Computed values

* ordered Zr0.25Ti0.75 (P63/mmc), (0001)-oriented surface, 9.4 Å thick: DFT-PBEsol D(E) averaged from about 0.2 eV below to about 0.2 eV above EF 1.605 states/eV per atom